{"formula": "ZrMo5", "sg": "C2/m", "xc": "r²SCAN", "volume [Å³ per atom]": 16.5}
{"formula": "BaCuAsF", "sg": "P4/nmm, #129", "xc": "r²SCAN", "net magnetic moment [μB per atom]": 0.00}
{"formula": "C₁₆H₁₀BrF₃N₂O", "sg": "P-1, #2", "xc": "r2SCAN+rVV10 shifted to the HSE06 gap", "refractive index at long wavelengths": 1.70, "electronic permittivity": 2.89, "refractive index at 589 nm": 1.74, "birefringence at long wavelengths": 0.237, "birefringence at 589 nm": 0.285, "Abbe number": 24}
{"formula": "TiTa₅Mn₆", "sg": "Cmmm, #65", "xc": "r²SCAN", "permittivity at 633 nm (ε1)": 22, "permittivity at 633 nm (ε2)": 34}
{"formula": "C₁₀H₁₀Ag₃N₃O₁₂S₂", "sg": "Pc, #7", "xc": "r2SCAN+rVV10", "mean electron effective mass [electron masses]": 6.10}
{"formula": "Fe₂NiZnN", "sg": "Cmmm, #65", "xc": "r²SCAN", "bulk modulus [GPa]": 181}
{"formula": "BiMgRh₂O₆", "sg": "R3, #146", "xc": "r²SCAN", "net spin moment (with spin-orbit coupling) [μB per formula unit]": 0.66}
{"formula": "Ca₂Pt₃AuSn₄", "sg": "P-4m2, #115", "case": "119Sn Mössbauer spectroscopy", "xc": "r²SCAN", "mean isomer shift against CaSnO3 or SnO2 [mm/s]": 1.67}